DFT results

compound & space group & functional & theoretical bandgap [eV] \\
\hline
NbRuAl intermetallic & P$\bar{6}$m2 & HSE06 & 0.0 \\
Au$_{2}$In$_{2}$B (gold indium boride) & Immm & r2SCAN+SOC & 0.0 \\